ordered Mg0.25Cd0.25Zn0.5O (#156) by r2SCAN => harmonic mean of the directional hole effective masses 0.752 mₑ
Ti2MoAlN2 (#44) by HSE06 (remark: without LO-TO splitting) => highest phonon wavenumber at q = 0 (without LO–TO splitting) 707 cm⁻¹